First-principles data

compound; symmetry; method; hole mass (harmonic mean over directions) [m_e]
tetragonal BeHgSi₂As₄; I4̄, no. 82; r2SCAN; 0.191